Simulation summary

Compound & Symmetry & Theory & Result \\
\hline
tetragonal CaRu$_2$Si$_2$ & I4/mmm & r2SCAN meta-GGA & average Bader charge of Ca 1.43 e; average Bader charge of Ru -1.06 e; average Bader charge of Si 0.34 e \\
orthorhombic HoPtGe & Pnma & r2SCAN meta-GGA & unscreened free-carrier plasma energy ħω_p 4.17 eV; lowest principal unscreened plasma frequency 3.68 eV; first (lowest) plasmon energy 16.33 eV; solar absorptance at zero transmittance 49 %; VLT (10 nm film) 34 %; width of the hyperbolic region 0.00 eV \\
tetragonal PrCr$_4$Al$_8$ & I4/mmm & r2SCAN meta-GGA & modulus of elasticity in shear 83.3 GPa; Young's modulus 193 GPa; Poisson ratio (ν) 0.16; ρ 4.33 g/cm^3; bulk modulus (K) 94.6 GPa; universal anisotropy factor A$_U$ 0.08 \\
YHfSn & P4/nmm & r2SCAN meta-GGA & Re ε$_r$ at 633 nm wavelength 4.5; imaginary part of the relative permittivity at 633 nm 19 \\
AgBiCr2O8 & P-3m1 & HSE06 hybrid DFT & theoretical band gap E$_g$ 2.98 eV \\
monoclinic K$_3$SiS$_3$ & C2/m & r2SCAN+rVV10 & conduction-band effective mass along b 0.41 m0; effective mass m$_n$* for electrons 6° away from [10$\bar{1}$] 0.51 m0; effective mass m$_n$* for electrons 10° away from [101] 3.1 m0 \\
rhombohedral Y$_2$Ir$_3$Ge & R$\bar{3}$m & r2SCAN meta-GGA & E$_{form}$ -0.89 eV atom⁻¹ \\
cubic TlFeC$_3$O$_4$N & P2$_1$3 & r2SCAN meta-GGA & mean atoms-in-molecules (AIM) basin volume for Tl 32.1 Å³; mean atoms-in-molecules (AIM) basin volume for Fe 11.1 Å³; mean atoms-in-molecules (AIM) basin volume for C 11.5 Å³; mean atoms-in-molecules (AIM) basin volume for O 19.2 Å³; mean atoms-in-molecules (AIM) basin volume for N 12.4 Å³ \\
C22H20CuN4O6 & P-1 & r2SCAN+rVV10 & electric field gradient (EFG) V$_{zz}$ at copper nuclei -2.13 ×10²¹ V/m²; quadrupole asymmetry parameter for copper 0.08; Cu quadrupolar coupling constant C$_Q$ (absolute value) 11.3 MHz; max. NQR freq. (Cu) 5.68 MHz \\
CsKCuAs & P21/m & r2SCAN+rVV10 & Cs 5p PDOS per atom integrated over occupied states 5.9; centroid of the occupied Cs 5p PDOS (E$_{VBM}$ = 0) -10.12 eV; K 3p PDOS per atom integrated over occupied states 6.0; centroid of the occupied K 3p PDOS (E$_{VBM}$ = 0) -15.11 eV; Cu 3d PDOS per atom integrated over occupied states 9.8; centroid of the occupied Cu 3d PDOS (E$_{VBM}$ = 0) -2.22 eV \\
trigonal La$_2$GeI$_2$ & P$\bar{3}$m1 & r2SCAN+rVV10 & E$_{form}$ -1.49 eV atom⁻¹ \\
cubic Tl$_4$HgPu$_3$O$_{12}$ & Im$\bar{3}$m & r2SCAN meta-GGA & m*$_{DOS}$ (electrons) 0.77 m0; electron effective density of states (Nc) at 300 K 1.7e+19 cm^-3; CB1–CB2 separation within the CBM spin channel 0.33 eV; energy offset to the CBM of the other spin channel 1.09 eV; hole effective mass m$_p$* 1.5 m0; valence-band density-of-states effective mass 1.4 m0 \\